Computed values

| crystal | symmetry | method | alloy formation enthalpy from the I-42d parent compounds CdHgS2 and CdHgTe2 [meV per atom] |
|---|---|---|---|
| Hg2Cd2Te3S | P1, no. 1 | r²SCAN | 15.38 |